[r²SCAN] SrSi₆N₈ in Imm2: effective static dielectric constant seen by a point charge = 12.8